Calculated properties

SrTlTeI (space group R3m, no. 160) by r2SCAN+SOC => hole-band spin splitting 69 meV, valence-band spin-splitting strength α_v 0.70 eV Å, spin splitting Δ_CB 480 meV
CuNaCs₄O₂Se (space group P4/mmm, no. 123) by r2SCAN+SOC => hole-band spin splitting 0.00 meV, valence-band spin-splitting strength α_v 0.00 eV Å, spin splitting Δ_CB 0.00 meV, conduction-band spin-splitting constant α 0.00 eV Å